Calculated properties

## YThMn4Ge4 (space group P4/mmm)
r2SCAN meta-GGA results
bulk modulus K: 92 GPa

## Sr4Tc5O15 (space group R-3m)
r2SCAN meta-GGA results
bulk modulus K: 197 GPa

## Pd7Ge (space group Fm-3m)
r2SCAN meta-GGA results
bulk modulus K: 182 GPa

## Pt2Cr3O7 (space group P3)
r2SCAN meta-GGA results
bulk modulus K: 210 GPa

## MgZn2GaN3 (space group R3m)
r2SCAN meta-GGA results
bulk modulus K: 150 GPa

## Bi2Sb2TeSe5 (space group P21/m)
r²SCAN+rVV10 results
bulk modulus K: 28 GPa

## calcium carbonate (CaCO3) (space group P21/c)
DFT (PBEsol) results
bulk modulus K: 102 GPa
experimental value: CaCO3 (calcite, R-3c): bulk modulus 76.8 GPa (isotropic polycrystalline average)

## TaCoAs2 (space group Pnma)
DFT (PBEsol) results
bulk modulus K: 160 GPa